DFT results

According to PET-OMat-S (machine-learned potential), Ba2IrCuAl4 (Amm2) has a lowest q = 0 optical phonon frequency ν_opt (minus sign if imaginary) of 47.18 cm⁻¹.

At the r2SCAN+rVV10 level, ordered SnZnS1.75Se0.25 (P3m1) shows an E_form of -0.60 eV atom⁻¹.

According to r2SCAN meta-GGA, Co3PdTe8 (C2/m) (+1.6% uniaxial strain along [010], other dimensions held) has a density of electronic states g(E) within roughly 0.4 eV on either side of the Fermi level of 0.474 states/eV per atom, an E_strain of 2.056 meV atom⁻¹ and a uniaxial stress (tension positive) of 1.645 GPa.

At the r2SCAN+D3(BJ) level, carbon diselenide (Pa-3) shows a C44 of 4.11 GPa and a Poisson's ratio (Hill) of 0.295.

At the PET-OMat-S (machine-learned potential) level, Zr2CoGe (P2_1/m) ((010) in-plane biaxial strain of -1%) shows a V/N of 17.8 Å³/atom.

According to HLE17, K2H2Te (C2/c) has a calculated smallest direct gap of 4.138 eV.

At the DFT (PBEsol) level, MgPb5Se2Te4 (P3m1) shows an E_form of -0.36 eV atom⁻¹.

According to DFT (PBEsol), LaGaAsBi (C222_1) (P = 2 GPa) has a V/N of 25.1 Å³/atom.

According to DFT (PBEsol), CaPd3Ge (Imma) (lattice fixed to that of BaPd3Ge) has a density of electronic states g(E) within roughly 0.2 eV on either side of the Fermi level of 0.421 states/eV per atom, a Hill shear modulus of 24.47 GPa, a Young's modulus (Voigt–Reuss–Hill average) of 62.60 GPa, a Poisson's ratio (Hill) of 0.279, a longitudinal acoustic velocity (polycrystalline average) of 3.434 km s⁻¹ and a speed of sound (shear waves, polycrystal) of 1.900 km s⁻¹.

At the r2SCAN meta-GGA level, Be2SnSiP4 (I-4) shows a lattice parameter a of 5.260 Å, a cell length c of 10.54 Å, a density of 3.288 g/cm^3 and an average nearest-neighbor distance of 2.230 Å.

At the DFT (PBEsol) level, Mg2PtAl (P6_3/mmc) shows a density of electronic states g(E) within roughly 0.2 eV on either side of the Fermi level of 0.281 states/eV per atom.

At the r2SCAN meta-GGA level, ordered Mg0.5Hg0.25Zn0.25Se0.75S0.25 (Cm) (P = 4.5 GPa) shows a direction-averaged hole mass m_h (harmonic mean) of 0.394 m₀.

At the HSE06@PBE level, ordered Sn0.25Si0.75O2 (Immm) (uniaxial strain ε = -1.5% along [100]) shows a calculated smallest direct gap of 5.875 eV.

At the r2SCAN-L level, MnRu2Sb (Fm-3m) shows a magnetization M of 1.01 μB/atom.

At the OFR2 level, FeCo3Cd4 (P4/mmm) shows a density of electronic states g(E) within roughly 0.2 eV on either side of the Fermi level of 0.640 states/eV per atom, a spin polarization near E_F of -41.68 % and a maximum spin magnetic moment on a single atom of 2.690 μ_B.

According to HSE06 hybrid DFT, Lu2Co3NiSi4 (I212121) has a calculated electronic band gap of 0.00 eV.